Simulation summary

r2SCAN predicts that Ni5Pt4 (C2/m) has a formation energy per atom of -0.09 eV per atom.
RPBE gives a (010) slab of CaEu<sub>2</sub>Ag<sub>2</sub> (Cmmm, orthorhombic) a RPBE-calculated nitrogen adsorption energy ΔE_N* of -1.42 eV.
r2SCAN+rVV10 predicts that KNb<sub>13</sub>Bi<sub>2</sub> (P4/nmm, tetragonal) has a mean atomic volume of 22.6 Å³/atom.
r2SCAN predicts that ZrMnAl (Imma) has a density ρ of 5.51 g/cm^3, an E<sub>hull</sub> (compound itself excluded from the hull) of 26 meV atom⁻¹, a crystal binding energy relative to isolated atoms of 4.59 eV per atom and an electronic DOS g(E<sub>F</sub>) of 0.68 per eV per atom.